Computed values

r2SCAN meta-GGA run on reduced-density amorphous InGaZnO₄ (ρ = 5.24 g cm⁻³), 14 non-hydroxyl O atoms (those within 4 Å of the defect) at an O vacancy holding two H (charge +2; as one H on metal and a hydroxyl; the missing O was bonded to 2 Ga and 1 Zn; nearest metals Ga at 1.7 Å, Ga at 1.9 Å, In at 4.0 Å, Ga at 4.0 Å and Zn at 4.2 Å) (remark: not checked against measurements; a learned potential made the glass; without the cell's charged background, about 0.2 eV higher per unit of positive charge) finished: mean O 1s binding energy shift in the initial-state approximation, relative to the same atoms without the defect = 0.18 eV
PBEsol on HSE06 geometries run on amorphous In₂O₃ with an amorphous HfO₂ overlayer, model's 8 O atoms bonded to two In and one Hf in the amorphous In2O3 in a stack (remark: atoms' shifts narrowly missed their lab check; one small model of the interface) finished: mean initial-state O 1s binding energy shift relative to the average in the amorphous In₂O₃ interior = -0.19 eV, lowest initial-state shift ΔEB of the O 1s level relative to its mean in the interior of the amorphous In₂O₃ = -0.40 eV, maximum O 1s binding-energy shift in the initial-state approximation, referenced to the mean in the amorphous In₂O₃ interior = 0.09 eV
r2SCAN meta-GGA run on amorphous oxide with a metal composition of In:Ga:Zn = 1:1:4, 19 O atoms (those within 4 Å of the defect) at an O vacancy holding one H (charge -1; as H on metal; the missing O was bonded to 1 In and 3 Zn; nearest metals Ga at 1.5 Å, In at 1.8 Å, Zn at 2.5 Å, Zn at 2.6 Å and Zn at 3.3 Å) (remark: not checked against measurements; a learned potential made the glass; metals trap two of the electrons, and in HSE06 such forms are almost never as stable as charge +1; without the cell's charged background, about 0.2 eV higher per unit of positive charge) finished: mean O 1s binding energy shift in the initial-state approximation, relative to the same atoms without the defect = -0.12 eV
PBEsol on r2SCAN geometries run on orthorhombic Hf₀.₅Zr₀.₅O₂ slab between the (111) surfaces of two TiN electrodes, model's 9 O atoms bonded to three Ti and two Hf in the orthorhombic Hf0.5Zr0.5O2 in a stack (remark: atoms' shifts narrowly missed their lab check; one small model of the interface; the stack's own moments are left out; the shift's zero is unsure by a few tenths of an eV) finished: mean initial-state O 1s binding-energy shift (relative to the mean line 3 to 5.5 Å from the metal in the orthorhombic Hf0.5Zr0.5O2) = 0.42 eV, lowest initial-state O 1s binding-energy shift (relative to the mean line 3 to 5.5 Å from the metal in the orthorhombic Hf0.5Zr0.5O2) = 0.36 eV, highest initial-state O 1s binding-energy shift (relative to the mean line 3 to 5.5 Å from the metal in the orthorhombic Hf0.5Zr0.5O2) = 0.53 eV
r2SCAN meta-GGA run on In-Zn-O in the amorphous phase (In:Zn at. ratio 1:1), 12 O atoms (those within 4 Å of the defect) at an O vacancy (charge +2; the missing O was bonded to 4 In; nearest metals In at 1.8 Å, In at 2.3 Å, In at 2.7 Å, In at 2.7 Å and In at 3.4 Å) (remark: not checked against measurements; a learned potential made the glass; the structure isn't a minimum in HSE06; includes a lasting rearrangement of the glass; without the cell's charged background, about 0.2 eV higher per unit of positive charge) finished: mean O 1s binding energy shift in the initial-state approximation, relative to the same atoms without the defect = -0.12 eV
r2SCAN meta-GGA run on amorphous oxide with a metal composition of In:Ga:Zn = 4:2:3, 15 non-hydroxyl O atoms (those within 4 Å of the defect) at an O vacancy holding two H (charge +2; as one H on metal and a hydroxyl; the missing O was bonded to 3 In; nearest metals In at 2.0 Å, In at 2.2 Å, In at 2.2 Å, Ga at 3.0 Å and Zn at 3.1 Å) (remark: not checked against measurements; a learned potential made the glass; without the cell's charged background, about 0.2 eV higher per unit of positive charge) finished: mean O 1s binding energy shift in the initial-state approximation, relative to the same atoms without the defect = 0.32 eV
r2SCAN meta-GGA run on amorphous In-Ga-Zn oxide (In:Ga:Zn = 2:1:1), 12 non-hydroxyl O atoms (those within 4 Å of the defect) at interstitial H (charge -1; as a hydroxyl; nearest metals Zn at 2.5 Å, Zn at 2.6 Å, In at 2.6 Å, In at 2.8 Å and Ga at 2.8 Å) (remark: not checked against measurements; a learned potential made the glass; metals trap two of the electrons, and in HSE06 such forms are almost never as stable as charge +1; includes a lasting rearrangement of the glass; without the cell's charged background, about 0.2 eV higher per unit of positive charge) finished: mean O 1s binding energy shift in the initial-state approximation, relative to the same atoms without the defect = 0.07 eV
r2SCAN meta-GGA run on amorphous In-Ga-Zn oxide (In:Ga:Zn = 1:1:2), 12 O atoms (those within 4 Å of the defect) at an O vacancy holding one H (charge +1; as H on metal; the missing O was bonded to 1 In and 2 Zn; nearest metals Zn at 1.8 Å, Zn at 1.9 Å, In at 2.8 Å, Zn at 2.8 Å and Zn at 3.3 Å) (remark: not checked against measurements; a learned potential made the glass; without the cell's charged background, about 0.2 eV higher per unit of positive charge) finished: mean O 1s binding energy shift in the initial-state approximation, relative to the same atoms without the defect = 0.15 eV
r2SCAN meta-GGA run on amorphous Ga2O3, 15 non-hydroxyl O atoms (those within 4 Å of the defect) at interstitial H (charge +1; as a hydroxyl; nearest metals Ga at 2.5 Å, Ga at 2.6 Å, Ga at 2.9 Å, Ga at 3.0 Å and Ga at 3.3 Å) (remark: not checked against measurements; a learned potential made the glass; without the cell's charged background, about 0.2 eV higher per unit of positive charge) finished: mean O 1s binding energy shift in the initial-state approximation, relative to the same atoms without the defect = 0.16 eV
r2SCAN meta-GGA run on amorphous oxide with a metal composition of In:Ga:Zn = 5:1:3, 17 non-hydroxyl O atoms (those within 4 Å of the defect) at an O vacancy holding two H (charge +2; as one H on metal and a hydroxyl; the missing O was bonded to 3 In and 1 Zn; nearest metals In at 2.0 Å, In at 2.5 Å, In at 2.6 Å, Zn at 2.6 Å and In at 3.6 Å) (remark: not checked against measurements; a learned potential made the glass; without the cell's charged background, about 0.2 eV higher per unit of positive charge) finished: mean O 1s binding energy shift in the initial-state approximation, relative to the same atoms without the defect = 0.21 eV
r2SCAN meta-GGA run on amorphous oxide with a metal composition of In:Ga:Zn = 3:1:2, 11 O atoms (those within 4 Å of the defect) at an O vacancy holding one H (charge +1; as H on metal; the missing O was bonded to 1 In, 1 Ga and 2 Zn; nearest metals Ga at 1.7 Å, In at 2.2 Å, Zn at 2.9 Å, Zn at 3.0 Å and Zn at 3.0 Å) (remark: not checked against measurements; a learned potential made the glass; includes a lasting rearrangement of the glass; without the cell's charged background, about 0.2 eV higher per unit of positive charge) finished: mean O 1s binding energy shift in the initial-state approximation, relative to the same atoms without the defect = 0.12 eV
PBEsol on HSE06 geometries run on monoclinic ZrO2(001) on amorphous SiO2, model's 41 O atoms bonded to three Zr in the monoclinic ZrO2 in a stack (remark: atoms' shifts narrowly missed their lab check; one small model of the interface) finished: mean initial-state O 1s binding-energy shift (relative to the mean line inside the monoclinic ZrO2) = -0.16 eV, lowest initial-state O 1s binding-energy shift (relative to the mean line inside the monoclinic ZrO2) = -0.33 eV, highest initial-state O 1s binding-energy shift (relative to the mean line inside the monoclinic ZrO2) = 0.06 eV
r2SCAN meta-GGA run on In₂O₃ (amorphous), 12 O atoms (those within 4 Å of the defect) at interstitial H (charge -1; as H on metal; nearest metals In at 1.8 Å, In at 2.0 Å, In at 3.1 Å, In at 3.4 Å and In at 3.4 Å) (remark: not checked against measurements; a learned potential made the glass; usually not the lowest form at this charge; includes a lasting rearrangement of the glass; without the cell's charged background, about 0.2 eV higher per unit of positive charge) finished: mean O 1s binding energy shift in the initial-state approximation, relative to the same atoms without the defect = -0.10 eV
PBEsol on HSE06 geometries run on amorphous SiO2 on rutile SnO2(101), model's 2 O atoms bonded to two Si and one Sn in the amorphous SiO2 in a stack (remark: atoms' shifts narrowly missed their lab check; one small model of the interface; includes this model's interface dipole) finished: mean initial-state O 1s binding-energy shift (relative to the mean line inside the rutile SnO2) = 0.10 eV, lowest initial-state O 1s binding-energy shift (relative to the mean line inside the rutile SnO2) = -0.06 eV, highest initial-state O 1s binding-energy shift (relative to the mean line inside the rutile SnO2) = 0.27 eV
r2SCAN meta-GGA run on In-Ga-O in the amorphous phase (In:Ga at. ratio 1:1), 12 non-hydroxyl O atoms (those within 4 Å of the defect) at interstitial H (charge +1; as a hydroxyl; nearest metals Ga at 2.4 Å, In at 2.6 Å, In at 2.6 Å, In at 2.9 Å and In at 3.2 Å) (remark: not checked against measurements; a learned potential made the glass; without the cell's charged background, about 0.2 eV higher per unit of positive charge) finished: mean O 1s binding energy shift in the initial-state approximation, relative to the same atoms without the defect = 0.14 eV
PBEsol on HSE06 geometries run on amorphous SiO₂ on an amorphous InGaZnO₄ substrate (structural model 2), model's 3 O atoms bonded to two In and one Zn in the amorphous InGaZnO4 in a stack (remark: atoms' shifts narrowly missed their lab check; one small model of the interface) finished: mean initial-state O 1s binding energy shift relative to the average in the amorphous InGaZnO₄ interior = -0.46 eV, lowest initial-state shift ΔEB of the O 1s level relative to its mean in the interior of the amorphous InGaZnO₄ = -0.56 eV, maximum O 1s binding-energy shift in the initial-state approximation, referenced to the mean in the amorphous InGaZnO₄ interior = -0.25 eV
r2SCAN meta-GGA run on amorphous In-Ga-Zn oxide (In:Ga:Zn = 3:1:1), 13 O atoms (those within 4 Å of the defect) at interstitial H (charge -1; as H on metal; nearest metals In at 1.9 Å, In at 2.1 Å, In at 2.9 Å, In at 3.2 Å and In at 3.7 Å) (remark: not checked against measurements; a learned potential made the glass; usually not the lowest form at this charge; includes a lasting rearrangement of the glass; without the cell's charged background, about 0.2 eV higher per unit of positive charge) finished: mean O 1s binding energy shift in the initial-state approximation, relative to the same atoms without the defect = -0.15 eV